## CaLa2SnO [#123], neutral v_O, 30-atom cell
DFT (PBEsol) results
density of states within about 0.4 eV of the Fermi level: 0.784 states/eV per atom